{"formula": "sodium cuprate(III)", "sg": "C2/m", "case": "gap: HSE06, wavelength: 290, period: 80, width: 24, height: 119", "xc": "Meep, on r²SCAN+U with the gap of HSE06", "wire grid polariser extinction ratio (ER) at 290 nm [dB]": 20.8, "WGP transmittance T at λ = 290 nm [%]": 69}